DFT results

| compound | symmetry | system | theory | result |
|---|---|---|---|---|
| KFe$_{4}$Pa$_{3}$O$_{12}$ | Amm2 | element: K | r2SCAN+U | average K binding energy at interstitial sites 1.15 eV atom⁻¹; average K intercalation voltage 1.15 V; volumetric swelling on potassium uptake 1.3 %; E$_{hull}$ of the K-filled phase (that phase excluded from the hull) 86 meV atom⁻¹ |
| TiOF2 | I4122 | element: K | r2SCAN+U | average K binding energy at interstitial sites 2.89 eV atom⁻¹; average K intercalation voltage 2.89 V; volumetric swelling on potassium uptake 2.9 %; potassium atoms accommodated per host formula unit 0.25; E$_{hull}$ of the K-filled phase (that phase excluded from the hull) 36 meV atom⁻¹ |